According to DFT-PBEsol, PdS (#131) has a K0 of 116 GPa.